Simulation summary

[HSE06 hybrid DFT] low quartz (SiO2), hydrogen–tin complex (H_{i}–Sn_{Si}), q = 0, S = 1/2, approximately C1 symmetry: integrated spin density summed over all H sites = 0.00 electrons, integrated spin density summed over all O sites = 0.50 electrons, integrated spin density summed over all Si sites = 0.01 electrons, integrated spin density summed over all Sn sites = 0.49 electrons
[PBEsol on HSE06 geometries] sinoite (Si2N2O), hydrogen–hydrogen complex (H_{i}–H_{i}), q = +1, S = 1/2, approximately C1 symmetry (remark: this charge is never the stable one): integrated spin density summed over all H sites = 0.76 electrons, integrated spin density summed over all N sites = 0.15 electrons, integrated spin density summed over all O sites = 0.08 electrons, integrated spin density summed over all Si sites = 0.01 electrons
[HSE06 hybrid DFT] monoclinic HfO2 in P2_1/c, hydrogen–lanthanum complex (H_{i}–La_{Hf}), q = -1, S = 1/2, approximately C1 symmetry (remark: this charge is never the stable one): integrated spin density summed over all H sites = 0.01 electrons, integrated spin density summed over all Hf sites = 0.64 electrons, integrated spin density summed over all La sites = 0.00 electrons, integrated spin density summed over all O sites = 0.34 electrons